Calculated properties

* Ta2AlCo5 (C222): PBEsol volume 12 Å³/atom
* AuCuIn$_{4}$ (No. 97): r²SCAN density of states within about 0.2 eV of the Fermi level 0.356 states/eV per atom, Drude plasma energy (mean over directions) 8.081 eV, Drude plasma energy (in the basal plane) 7.823 eV, Drude plasma energy (along c) 8.574 eV, resistivity times mean free path, ρλ (mean over directions) 9.369 10⁻¹⁶ Ω m², resistivity times mean free path, ρλ (in the basal plane) 10.15 10⁻¹⁶ Ω m²
* AgZrPd$_{2}$ (No. 123), keeping the MgZrPd$_{2}$ lattice: LDA+SOC density of states within about 0.2 eV of the Fermi level 0.687 states/eV per atom, mean Fermi velocity 3.963 10⁵ m/s
* RbLi2SbBr6 (R-3): PBEsol bulk modulus 13 GPa
* MgPtPdSn (F-43m): LDA formation energy -0.7 eV/atom
* CuAl$_{3}$ (No. 15): HSE06 density of states within about 0.2 eV of the Fermi level 0.298 states/eV per atom
* MgCl$_{2}$ (No. 186): r2SCAN+D3(BJ) computed smallest direct gap 6.466 eV [experiment: MgCl2 (R-3m): band gap 9.2 eV]
* Y2ZnIn (Amm2): PBEsol Poisson's ratio (Hill average) 0.265, longitudinal speed of sound in a polycrystal 4.250 km/s, transverse speed of sound in a polycrystal 2.404 km/s, elastic Debye temperature 273.6 K
* ScAu$_{4}$Al (No. 216): LDA volume 18 Å³/atom
* AgCu8 (I4/mmm), +1.6% biaxial strain in the (001) plane: r²SCAN lattice constant a 2.687 Å, lattice constant c 30.44 Å, density 9.313 g/cm³, mean distance to the nearest neighbour 2.514 Å, shortest distance from Ag to its first shell of neighbours 2.687 Å, longest distance from Ag to its first shell of neighbours 2.730 Å
* V$_{2}$Zn$_{2}$C (No. 166): optB86b-vdW density of states within about 0.2 eV of the Fermi level 0.632 states/eV per atom
* Mo$_{2}$W$_{3}$C$_{5}$ (No. 38): MACE-MPA-0 (machine-learned potential) formation energy -0.1 eV/atom
* As$_{2}$SO (No. 2): LDA volume 18 Å³/atom
* LaPtSbO$_{6}$ (No. 149), -1.6% (0001) biaxial strain: HSE12 computed smallest direct gap 4.936 eV
* Al$_{6}$Si$_{5}$ (No. 167), -0.8% (0001) biaxial strain: PBEsol energy relative to the unstrained cell 1.196 meV/atom, mean in-plane stress, positive in tension -1.267 GPa
* LaScNi$_{2}$Sn$_{2}$ (No. 164), at 2 gigapascals: PBEsol volume 20 Å³/atom